Simulation summary

Crystal & Symmetry & Theory & Volume [Å³/atom] \\
\hline
intermetallic TaWRu4Rh2 & P4/mmm & BEEF-vdW & 14.7 \\
C2SbO3 & C2/m & r2SCAN+D3(BJ) & 13.1 \\